1. lithium manganese(III) oxide (Pmmn): r2SCAN+U magnetic moment 0.00 μB per atom
2. HgSiTe4Tl2 (I-42m): HSE06 with spin-orbit coupling calculated band gap 0.75 eV